formula & space group & method & result \\
\hline
Y4TeS3 & No. 194 & r2SCAN & interband ε2 (0.5 eV) 107; interband ε2 (0.75 eV) 48; interband ε2 (1 eV) 25; interband ε2 (1.25 eV) 19; interband ε2 (1.5 eV) 22; interband ε2 (2 eV) 5.7 \\
Ag5Pt2 & No. 12 & r2SCAN & interband ε2 (3 eV) 10; interband ε2 (5 eV) 4.4 \\